Computed values

With DD-r2SCAN, we obtain for a Sn substitutional next to H in an interstitial position (Sn<sub>C</sub>–H<sub>i</sub>) in cubic diamond (C) (in its lowest form at each charge) (remark: the pair may not be bound) a defect relaxation volume for q = 0 of 21.4 Å3, a lower bound over defect orientations of the formation energy change per unit tensile biaxial strain in the (001) plane, defect charge 0 of -1191 meV/%, a largest (most positive or least negative) strain derivative of the formation energy among defect orientations, (001) biaxial tension, q = 0 of -974 meV/%, a strain derivative of the defect formation energy for uniaxial stress along [110] (tensile strain positive), charge state 0, minimum over defect orientations of -697 meV/% and a strain sensitivity of the defect formation energy under [110] uniaxial tensile stress, signed maximum over orientations (q = 0) of -481 meV/%.
Calculations on C at the O position next to La at the Hf position (C<sub>O</sub>–La<sub>Hf</sub>) in monoclinic HfO<sub>2</sub> (on the O site with 4 Hf neighbours at a mean 2.20 Å, net spin 1 μB at charge -2 and 0 μB at charge -3, in a metastable form at charge -3) with r2SCAN + one-dimensional multiphonon theory with HSE06 coupling (remark: the pair isn't bound at some charges; such values missed their lab check badly, and real capture can be far faster) yield a direct MPE electron capture cross section at 300 K (initial charge -2) of 1.1e-19 cm².
With r2SCAN meta-GGA, we obtain for NiAl<sub>3</sub> (space group Pnma) (cementite-type structure, axes c < a < b, in shear on (010) along [001], other stresses relaxed) an ε<sub>⊥</sub> (normal to the slip plane) at shear strain γ = 17.5% of 2.7 % and an ε<sub>⊥</sub> (normal to the slip plane) at shear strain γ = 21% of 3.7 %.
With HSE06 hybrid DFT, we obtain for C on O's site next to Sr on Zr's site in monoclinic ZrO2 (space group P21/c) (charge -1, spin 1/2, on the O site with 3 Zr at a mean 2.09 Å, about C1 symmetry, nucleus: C with 1 O at 1.44 Å and 2 Zr at 2.16 to 2.27 Å, part of the defect and with the most spin) a ¹³C Fermi contact term a of 71.9 MHz, a dipolar ¹³C hyperfine coupling constant T (A∥ = a<sub>iso</sub> + 2T) of 61.6 MHz, a Voronoi atomic spin population ρ of 0.701 electrons, an atomic s spin population ρ<sub>s</sub> (PAW sphere) of 0.022 electrons and a p contribution to the site's PAW-sphere spin magnetisation of 0.334 electrons.
Calculations on the aqueous conversion of [Bi(C2H4NO2)(OH)(H2O)3]⁺ (pentagonal pyramidal, singlet, ligand bound by 1 amine N and 1 carboxyl O) to [Bi(C2H4NO2)(OH)(H2O)2]⁺ (square pyramidal, singlet, ligand bound by 1 amine N and 1 carboxyl O) (balanced by liquid water; ligand, in any protonation state: glycinate) with LC-ωPBE-D3(BJ)/SMD//B3LYP-D4 with no outer waters (remark: not checked against measurements) yield a Gibbs energy change under standard-state conditions at 25 °C of -8.4 kJ mol⁻¹.
With r2SCAN+rVV10 on rescaled rev-vdW-DF2 geometries, we obtain for O diffusion in Rh toward the stepped (211) surface (the most weakly bound atom of an adsorbed layer of 9.9 O atoms/nm² (7 per cell), with the others left on the surface, from its most stable site up to 2.15 Å deep to that on the surface) (remark: not checked against measurements; the slab may have a lower magnetic state; metastable, as a structure with another adatom moved lies lower; the saddle leads to a state with another adatom moved) an overall activation barrier E<sub>a</sub> (not ZPE-corrected) of 0.01 eV.
With harmonic transition-state theory on RPBE//rev-vdW-DF2, we obtain for the reaction Ru(Me-amd)2(CO)2* → Ru(Me-amd)2(CO)* + CO* on Al-terminated RuAl(100) precovered with 13.6 H per nm² (1.61 nm² cell, Me-amd: N,N'-dimethylacetamidinate) (remark: the barrier may be far too high, as the path may not begin at the reactant's lowest pose; the saddle is mainly another motion than the bond's breaking; may be too fast, as any rise to the separated fragments isn't counted) a log10 of the forward rate constant in s⁻¹ at 200 °C of -4.1, a log10 of the forward rate constant in s⁻¹ at 300 °C of -1.2, a log10 of the forward rate constant in s⁻¹ at 400 °C of 0.9 and a log10(s<sub>r</sub>) at 300 °C, with s<sub>r</sub> the reactive sticking coefficient without blocking by the layer of -16.5.
With r2SCAN+rVV10, we obtain for pyridine adsorbed on α-cristobalite SiO2(101) with 4.9 Cl per nm² (coverage 0.61 per nm², intact) an E<sub>def</sub>(surface) of 0.05 eV, a distortion energy of the adsorbate, E<sub>dist</sub>,ads of 0.00 eV, an interaction energy of the deformed adsorbate and surface of -0.44 eV and an adsorption energy contribution from nonlocal vdW correlation of -0.28 eV.
Calculations on a C atom (bonded to 3 H and C) of intact adsorbed EtSH on clean amorphous Al<sub>2</sub>O<sub>3</sub> surface (coverage 0.90 per nm²) with r2SCAN ΔSCF on r2SCAN+rVV10 geometries (remark: its lab check passed, but had no case like this; one small patch, and a learned potential made the glass; at best metastable, as a reacted form is lower) yield a binding energy E<sub>b</sub> of the carbon 1s level with respect to the vacuum level of the surface without adsorbates (calibrated to one measured line) of 290.98 eV.
Calculations on an O atom (in CO2; bonded to C) of reacted CO2 (inserted into a surface Si-Si bond) on F-terminated Si(100)-(2×1) (one F per dimer atom) (coverage 0.85 per nm²) with r2SCAN on r2SCAN+rVV10 geometries (remark: other products may be lower) yield a ground-state Bader charge of O of -1.09 e.
Calculations on vanadium at the Si position next to a C monovacancy in 4H-SiC (4H polytype, charge -2, spin 1/2, on the hexagonal site of C and the quasi-cubic site of Si, about Cs symmetry, nucleus: Si with 3 C at 1.91 to 1.92 Å and 1 V at 2.49 Å, 2.49 Å from the atom with the most spin) with r2SCAN on HSE06 geometries (remark: the isotropic part lacks core polarization) yield an A<sub>iso</sub>(²⁹Si) of 119 MHz and a ²⁹Si anisotropic HFCC A<sub>aniso</sub> (A∥ = A<sub>iso</sub> + 2A_aniso) of 8.56 MHz.
With rev-vdW-DF2 on r2SCAN+rVV10 geometries, we obtain for the reaction W-O + H2S → W-SH + H-O of one molecule with one W-O bond in non-crystalline WO<sub>3</sub> (at one 1.81 Å bond picked as typical, with the attacked W bonded to 4 O, and the leaving O to 2 W at an angle of 124° to the bond) (remark: not checked against measurements; a learned potential made the glass; its cells are open ones, with large voids; the search is unsure in glasses with a metal) an energy of the pre-reaction complex relative to the gas-phase molecule and the bare glass of -0.42 eV.